Calculated properties

DD-PBE0 on HSE06 geometries predicts that arsenic on the aluminum site in AlN (charge -1, spin 1/2, about Cs symmetry, nucleus: Al with 4 N at 1.87 to 1.88 Å, 3.2 Å from the atom with the most spin, mean of 2 alike) (remark: this charge is never the stable one) has a quadrupole coupling eQVzz/h of ²⁷Al of 2.82 MHz and a net spin on the atom (in its Voronoi cell) of 0.003 electrons.

optB88-vdW//r2SCAN+rVV10 predicts that the reaction [C2H5O]* + Hf(NMe2)4 → NMe2* + [C2H5O]Hf(NMe2)3 (Hf(NMe2)4 = tetrakis(dimethylamido)hafnium) at a full inhibitor layer of ethanol (bound by EtOH + OH* → C2H5O* + H2O; 3.4 per nm²) on Mo native oxide, modeled as a-MoO3 with 4.1 OH/nm² (cell footprint 1.46 nm²) (remark: not checked against measurements; from a constrained structure, not a true saddle; one patch of a glass that a learned potential made) has a transition-state energy (relative to the separated reactants) of -1.71 eV.

PBEsol on rescaled r2SCAN geometries gives the interstitial C-C pair in tetragonal Al2Cu (space group I4/mcm) (theta phase, 96-site supercell, carbon atoms separated by 3.16 Å and each adjacent to 5 Al, with 2 neighboring host atoms in common) (remark: not checked against measurements) a binding energy (positive if they attract) of -0.187 eV.

HSE06 on r2SCAN geometries predicts that an H atom (neighbours Zn at 1.75 Å (which has 5 O), Ga at 2.13 Å (4 O); nearest O at 2.22 and 2.32 Å) with the most spin in its sphere at interstitial H (charge 0; as H on metal; nearest metals Zn at 1.7 Å, Ga at 2.1 Å, Ga at 2.6 Å, Ga at 2.7 Å and Ga at 3.1 Å) in amorphous In-Ga-Zn oxide (In:Ga:Zn = 1:4:1) (remark: a learned potential made the glass; this form is never the stable one in HSE06) has an isotropic ¹H hyperfine coupling of 1062 MHz, a principal ¹H hyperfine value (smallest in size) of 1060 MHz, a principal ¹H hyperfine value (middle in size) of 1061 MHz and a principal ¹H hyperfine value (largest in size) of 1065 MHz.

HSE predicts that iron on the tungsten site in monoclinic WO3 (space group P21/c) (remark: this charge state isn't settled) has a distance from the Fe atom to its nearest neighbour, O (charge +2) of 1.67 Å, a displacement of the Fe atom from the lattice site (charge +2) of 0.91 Å, a distance from the Fe atom to its nearest neighbour, O (charge +1) of 1.65 Å, a displacement of the Fe atom from the lattice site (charge +1) of 0.52 Å, a distance from the Fe atom to its nearest neighbour, O (charge -3) of 1.86 Å and a displacement of the Fe atom from the lattice site (charge -3) of 0.05 Å.

r²SCAN gives an O atom (bonded to 3 Ga at 1.82 to 1.98 Å) (the higher in coupling of 2 such) in amorphous-phase Ga2O3 (sample 4, generated by quenching, no defect introduced) (remark: such values missed their lab check; a learned potential made the glass) a quadrupole coupling C_Q of ¹⁷O of 5.46 MHz and a field-gradient asymmetry η of 0.79.

HSE06 on r2SCAN+rVV10 geometries gives Y in place of Hf at the 180° domain wall on (010) in polar orthorhombic (Pca21) HfO2 (with the tetragonal pattern kept and the polar layers in register, at -1% biaxial strain across the polar axis, charge -1, defect at (0, 0, 0) of the non-polar parent's cell, one defect per 53 Å² of wall) (remark: not checked against measurements; uncorrected for its images' field, which can attract the wall) a size of its energy difference between the two domains of 0.002 eV.

PBEsol on r2SCAN geometries gives titanium diffusion via vacancies in hexagonal Ru (space group P63/mmc) (substitutional on the Ru site, paired with V_Ru) (remark: the same calculation in r2SCAN missed its lab check on differences between solutes) an activation energy of diffusion with equilibrium vacancies of 5.29 eV and an activation energy of diffusion at a fixed vacancy concentration of 2.24 eV.

RPBE//rev-vdW-DF2 gives HCOOH(a) → COOH(a) + H(a) on the Mo(110) facet (remark: not checked against measurements) a reaction energy (each species adsorbed separately) of -0.51 eV.

ωB97M-V without VV10//ωB97X-D3(BJ) predicts that gaseous In(allyl)Me (name: (allyl)(methyl)indium) (remark: not checked against measurements) has a mean static electronic polarizability of 15.9 Å³.

r²SCAN gives InGaZnO4:Hf (R3m) at a doping concentration of 4.9×10²⁰ cm⁻³ (4% of Ga replaced) (layered Ga/Zn ordering, periodically repeated neutral impurities, r2SCAN lattice of the pure host crystal, spin-orbit coupling not included) (remark: not checked against measurements) a Fermi level above the conduction band edge of 0.775 eV.

HSE06-D3(BJ)//r2SCAN+rVV10 predicts that the reaction MoCl5 → MoCl4* + Cl* at a full inhibitor layer of acetic acid (bound by AcOH + OH* → C2H3O2* + H2O; 4.1 per nm²), less one molecule per cell, on a-TiO2 with a surface OH coverage of 4.1 per nm² (cell footprint 1.46 nm²) (remark: not checked against measurements; one patch of a glass that a learned potential made) has a transition-state energy (relative to the separated reactants) of -0.52 eV, an activation barrier (from the adsorbed state) of 0.86 eV, a shift of the transition-state energy by the inhibitor (inhibited less uninhibited surface, each at its best site) of 1.05 eV and a reaction energy (from the separated reactants to the adsorbed products) of -0.82 eV.

r2SCAN+rVV10 on rescaled rev-vdW-DF2 geometries gives Cl in place of one Ti atom in the top plane of the Si/Ti-terminated C54-TiSi2(131) surface (axes a < b < c, Cl relaxes off the site) (remark: the same calculation in rev-vdW-DF2 missed its lab check on pure metals; metastable, as the impurity lies lower away from the site; reference state: a host atom moved far off its site; reference state: metastable, as a structure with a displaced host atom lies lower) a segregation energy (from the like site 4.6 Å deep, negative if this site is favored) of -4.78 eV.

r²SCAN predicts that interstitial O in amorphous Ga-Zn-O with an Ga/Zn atomic ratio of 5/1 (site relaxing to a peroxide at q = 0, d(O–Ga) = 1.93, 1.95 Å on the first O and 2.02, 2.04 Å on the second, E_F = E_CBM, μ_O = ½E(O2)) (remark: a learned potential made the glass; not checked against measurements, and a related check on crystals missed; one site in one model; includes a lasting rearrangement of the glass) has a formation energy (charge 0) of 0.74 eV and a formation energy (charge -2) of -2.24 eV.

HSE predicts that silver on the tantalum site in B-Ta2O5 has a distance from the Ag atom to its nearest neighbour, O (charge +4) of 1.93 Å, a displacement of the Ag atom from the lattice site (charge +4) of 0.30 Å, a distance from the Ag atom to its nearest neighbour, O (charge +3) of 1.94 Å, a displacement of the Ag atom from the lattice site (charge +3) of 0.29 Å, a distance from the Ag atom to its nearest neighbour, O (charge -2) of 2.04 Å and a displacement of the Ag atom from the lattice site (charge -2) of 0.10 Å.

DD-r2SCAN gives the fluorine–vacancy complex (F_O–V_O) in monoclinic HfO2 (space group P21/c) (4-fold Hf-coordinated O site (mean distance 2.20 Å) and 3-fold Hf-coordinated O site (mean distance 2.08 Å), total magnetic moment 1 μB for q = 0 and 0 μB for q = -1) (remark: the host also self-traps holes; such values missed their lab check) an emission width at 0 K (hole capture at charge -1) of 0.46 eV.

r²SCAN gives an O atom (bonded to 1 Ga and 2 Zn at 1.86 to 2.00 Å) in amorphous InGaZnO4 (defect-free, quenched sample 1) (remark: such values missed their lab check; a learned potential made the glass) a quadrupole coupling C_Q of ¹⁷O of 4.11 MHz and a field-gradient asymmetry η of 0.39.

HSE gives Cl on Se's site in free-standing monolayer InSe (remark: depends on the cell's size; such values missed their lab check) a transition level above valence band (0/-1) of 1.95 eV, a transition level below conduction band (0/-1) of 0.32 eV and a transition level relative to the vacuum level (0/-1) of -4.49 eV.

r2SCAN+rVV10 predicts that HCl/m-ZrO2(-111) at a coverage of 5.3 HCl per nm², starting from the clean surface (simulation cell with a 1.33 nm² cross-section parallel to the surface) (remark: a rebuilt layer, which a real surface needn't reach) has a shift of the vacuum level from the unmodified surface (against the potential deep in the slab) of 1.14 eV.

ωB97M-V//ωB97X-D3(BJ) predicts that the gas-phase dissociative ionization e⁻ + VCp2 → VCp⁺ + Cp + 2 e⁻ (remark: not checked against measurements) has a thermochemical threshold energy at 0 K of 10.66 eV.

r²SCAN predicts that interstitial H in amorphous In-Zn-O with an In/Zn atomic ratio of 2/1 (independent structural model 6 with 168 atoms) (remark: a learned potential made the glass; not checked against measurements) has a mean energy over all O sites, relative to the most stable form found (charge +1) of 0.55 eV and a standard deviation of the energy over all O sites (charge +1) of 0.34 eV.

r²SCAN gives 30° Shockley partials in cubic CdTe (space group F-43m) (1/6⟨112⟩(111) slip system, line along ⟨110⟩, most stable core structure found, dipole array with a core–core distance of 22 Å) (remark: not checked against measurements) a shortest Cd-Te bond (at the Te core) of 2.76 Å and a longest Cd-Te bond (at the Te core) of 2.94 Å.

r²SCAN gives substitutional Al on the Ti sublattice paired with a single Ti vacancy in orthorhombic TiAl2 (space group Cmmm) (in the setting with a < b) (remark: not checked against measurements; uses lower magnetic states in which it wasn't relaxed) a migration volume (along c) of 4.4 Å³, a Vineyard attempt frequency (along c) of 120 THz and a magnitude of the saddle's imaginary frequency (along c) of 3.1 THz.

ωB97M-V/SMD//B3LYP-D4 predicts that hydrolysis of the Si–O bond in the SiO2 cluster model SiF3-OSiH3 by H2O in aqueous solution (associative pathway in pure water, 3 extra explicit H2O) (remark: this method missed its lab check) has a gas-phase electronic part of the Gibbs energy barrier at 25 °C of 6.2 kJ/mol, a continuum solvation part of the Gibbs energy barrier at 25 °C of -18.3 kJ/mol, a zero-point part of the Gibbs energy barrier at 25 °C of 0.3 kJ/mol, a thermal enthalpy part of the Gibbs energy barrier at 25 °C of 2.4 kJ/mol and an entropic (-TΔS) part of the Gibbs energy barrier at 25 °C of 37.5 kJ/mol.

scalar-relativistic PBE0 predicts that an isolated K⁰–Pb⁰ atom pair (lowest electronic state found, classical scattering, repulsive part of the potential, vs. center-of-mass energy) (remark: not checked against measurements) has a momentum-transfer cross section (at 100 eV) of 5.02 Å², a momentum-transfer cross section (at 300 eV) of 3.00 Å², a momentum-transfer cross section (at 1000 eV) of 1.60 Å² and a momentum-transfer cross section (at 3000 eV) of 0.822 Å².

ωB97X-D3(BJ) gives gaseous GaBrI⁻ (singlet, anion of: bromoiodogallium) a harmonic wavenumber (mode 1 of 3 in ascending order) of 63 cm-1, a harmonic wavenumber (mode 2 of 3 in ascending order) of 165 cm-1 and a harmonic wavenumber (mode 3 of 3 in ascending order) of 203 cm-1.

r2SCAN+rVV10 predicts that the band of the bend of SiH bonded to two Cl and Ge (the higher in wavenumber of 2 such; one mode per cell) at the reacting site after the step SiH2Cl2(g) → SiHCl2* + H* (at neighbouring atoms of two dimers in one row (bare Ge and bare Ge)) on clean Si(001)-2×1 (2.4 nm² cell) (remark: not checked against measurements; this method's intensities are noisy on Si and Ge, and weak ones by twofold or more; the product may have lower forms) has an infrared intensity (per cell, field normal to the surface) of 11 km/mol.

RPBE gives the hcp Ru(0001) / 2 atomic planes of hcp Ti(0001) / hcp Ru(0001) junction (listed from the bottom up, matched at 16:13:16 surface cells, strained by up to 1.5%, each crystal's close-packed rows turned from the last one's by 14° then 14°) (remark: the same calculation in r2SCAN missed its lab check; an idealized interface; a layer is distorted or partly rebuilt) a work of adhesion (between the Ti and the upper Ru) of 4.30 J/m².

HISS predicts that O_i in a-In-Ga-Zn-O (In:Ga:Zn = 3:1:1) (at a site where it rests at charge 0 as a peroxide ion, with O bonded to Ga at 1.95 Å, Zn at 2.14 Å, In at 2.30 Å, and O bonded to Zn at 2.09 Å, In at 2.26 Å, In at 2.43 Å, Fermi level at the conduction band minimum, against ½O2) (remark: a learned potential made the glass; not checked against measurements, and a related check on crystals missed; one site in one model) has a formation energy (charge 0) of 1.00 eV.

ωB97M-V//ωB97X-D3(BJ) predicts that the gas-phase dissociation TaH2Cl3 → TaHCl3 + H (remark: not checked against measurements) has a bond dissociation energy at 0 K of 2.48 eV.

r2SCAN+rVV10 gives the 180° (010) wall between ferroelectric domains of Pca21 orthorhombic Hf0.5Zr0.5O2 (with the tetragonal pattern kept and the polar layers shifted by half a cell, cations ordered in planes that alternate along c) (remark: not checked against measurements) a calculated band gap (of a single domain, on the supercell's k-mesh) of 4.51 eV, a calculated band gap (with the walls, on the supercell's k-mesh) of 4.48 eV, a valence band edge relative to a single domain's of 0.04 eV and a conduction band edge relative to a single domain's of 0.01 eV.

scalar-relativistic r2SCAN predicts that an isolated H⁰–Fe⁰ atom pair (lowest-energy electronic state found) has a highest occupied orbital energy (1.2 Å apart) of -4.17 eV and a highest occupied orbital energy (1.3 Å apart) of -4.15 eV.